DFT results

Calculations on NaSc2AuO4 (sodium scandium gold oxide) in C2/m, #12 (under uniaxial strain of -0.8% in the [100] direction) with DFT-PBE yield a calculated electronic band gap of 2.39 eV.
With PW91, we obtain for YPb3 in Pm-3m a bulk modulus B0 of 50 GPa.
Calculations on OTe2Y2 in P-6m2, #187 (under uniaxial strain of +2% in the [0001] direction) with DFT-PBE yield an atomic volume of 28.4 Å³ per atom.
As measured, SZn (β, F-43m) at ambient pressure has a band gap of 3.6 eV (0 K). With PBE+D3(BJ), we obtain for 15R-SZn (P = 12 GPa) a calculated lowest direct band-gap energy E_dir of 2.752 eV.